We ran GGA-PBEsol on a (010)-oriented surface of In₂IrLa (space group Cmcm) (5.1 Å slab) and found that its surface energy is 1.02 J m⁻².

When the (010) surface of TaNb2Mo3 (space group Cmm2) (11.4 Å film) is calculated with HSE (remark: doubtful: it includes the strain energy of another functional's geometry), the surface energy is 2.78 J m⁻².

We ran optB88-vdW on a (101̄0)-oriented surface of Al₃RuTa₂ (space group P6₃/mmc) (13.3 Å slab) (remark: doubtful: it includes the strain energy of another functional's geometry) and found that its surface energy is 1.96 J m⁻².

We ran r²SCAN+rVV10 on a (110)-oriented surface of Ga₂MnO₄ (space group C2/m) (14.3 Å slab) (remark: not the ground state) and found that its surface energy is 1.33 J m⁻².

We ran HSE on a (112̄0)-oriented surface of NiInO₃ (space group R3c) (10.4 Å slab) (remark: doubtful: it includes the strain energy of another functional's geometry) and found that its surface energy is 0.94 J m⁻².

We ran HSE on a (112̄0)-oriented surface of InAuSb (space group P3m1) (8.1 Å slab) (remark: doubtful: it includes the strain energy of another functional's geometry) and found that its surface energy is 0.55 J m⁻².

We ran BLYP on a (100)-oriented surface of Au₂RhSc (space group I4̄m2) (8.1 Å slab) (remark: doubtful: it includes the strain energy of another functional's geometry) and found that its surface energy is 1.16 J m⁻².

When a (100)-oriented surface of ordered Mg₀.₄Cd₀.₆S (space group Imm2) (8.1 Å slab) is calculated with GGA-PBEsol, the surface energy is 0.50 J m⁻².